With DFT-r2SCAN, we obtain for the (001) surface of Ti6In2O in C2/m a surface formation energy of 1.57 J/m^2.
Calculations on tetragonal TbNi2Sb2 (terbium nickel antimonide) in P4/nmm with DFT-r2SCAN yield a theoretical density of 9.00 g/cm3, an energy above the convex hull of competing phases of 92 meV per atom and a DOS at E_F of 0.39 per eV per atom.
Calculations on SrCrTeO6 in P312 with DFT-r2SCAN yield a K_0 of 105 GPa.
Calculations on triclinic Cu5O2(PO4)2 in P-1 with r2SCAN+U yield a K_0 of 77 GPa.
Calculations on monoclinic Cs6InAs3 (cesium indium arsenide) in P2_1/m with DFT-HSE06 yield a calculated smallest valence-to-conduction band separation at the same k-point of 1.27 eV and a calculated SOC-corrected band gap of 1.23 eV.
With DFT-r2SCAN, we obtain for tetragonal Ba-Mg-In compound BaMg2In2 in I4/mmm a mean atomic volume of 29.9 Å^3/atom.
Calculations on rhombohedral Sc3IrO6 (scandium iridium oxide) in R-3 with an optimally tuned hybrid with spin-orbit coupling yield a calculated energy band gap of 4.05 eV.
Calculations on a (100) slab of orthorhombic TaWB (tantalum tungsten boride) in Fmmm with DFT-r2SCAN yield a surface formation energy of 3.57 J/m^2.